Computed values

Nb2VTe4 (1 0 1) surface [#12], slab: large / BEEF-vdW, on RPBE's structures / adsorption energy of H by BEEF-vdW 0.43 eV
Sr15Fe2Ti8O35 [#15] / hybrid DFT (HSE06) / theoretical band gap 2.2 eV
Cu9Te [P4/nmm] / DFT (r2SCAN) / density 8.44 g/cm³ / energy above competing phases 34 meV/atom / cohesive energy 3.72 eV/atom / states at Fermi level 0.30 per eV per atom
RbBaHf6N9 [C2] / DFT (r2SCAN) / shear modulus 67 GPa / Young's modulus 174 GPa
Rb3Bi2ScO6 [P-3m1] / DFT (r2SCAN) / formation energy -1.9 eV/atom
zinc selenite [#62] / DD-r²SCANH with spin-orbit coupling / theoretical band gap 6.2 eV
MgNi2Ge (1 1 0) surface [#62], spin-unpolarized / DFT (r2SCAN) / work function 4.4 eV
LiBiO2 [Ibam] / hybrid DFT (HSE06) / theoretical least direct gap 3.17 eV
NaSr3SiS3 [P-1] / DFT (r2SCAN) / bulk modulus 38 GPa
Sr7CrTa4V4O24 [#111] / r²SCAN+U / formation energy -3.1 eV/atom
Hf2NiRuSb2 [#122] / hybrid DFT (HSE06) / theoretical least direct gap 1.10 eV / theoretical band gap with spin-orbit coupling 0.77 eV
lithium sulfide [#136] / hybrid DFT (HSE06) / theoretical least direct gap 3.70 eV